compound & case & functional & remark & E(+2/+1) − EV, with EV of SnO [eV] \\
\hline
O monovacancy near the interface of SnO(001) capped with amorphous Al2O3 & 6.1 Å into the amorphous Al2O3 from interface 2, at a site bonded to 3 Al & HISS & one site in one model; one charge is only metastable; a lower structure may be missing; the same calculation in HSE06 missed its lab check & 1.41 \\